Computed values

* orthorhombic HfSi$_{2}$(010) with a 3C-Ag(100) overlayer: r2SCAN+rVV10 work of separation 2.30 J/m², shortest distance across 2.49 Å, contact potential 0.0431 eV
* 2D heterostructure InOCl/HfNCl: r2SCAN+rVV10 with HSE06 band edges electron barrier from the lower sheet into the upper -0.384 eV
* rhombohedral BaNiF$_{6}$(11$\bar{2}$0) with a tetragonal SrS$_{2}$(001) overlayer: r2SCAN+rVV10 work of separation 1.64 J/m², shortest distance across 2.22 Å, interface dipole -0.729 eV
* rhombohedral MgCN$_{2}$(01$\bar{1}$2) with a trigonal GeO$_{2}$(10$\bar{1}$0) overlayer: r2SCAN+rVV10 work of separation 1.23 J/m², shortest distance across 1.88 Å, interface dipole 1.01 eV